Q: What does HISS give for V_O near the a-La2O3/a-SiO2 interface (1.8 Å into the amorphous La2O3 from interface 1) (remark: one site in one model; shallow levels aren't counted; the defect moves or rebonds away from this site; a lower structure may be missing)?
A: The thermodynamically stable charge state with EF at the valence band maximum of amorphous La2O3 is 2 e and the stable charge q with the Fermi energy at the amorphous La2O3 conduction-band edge is 0.00 e.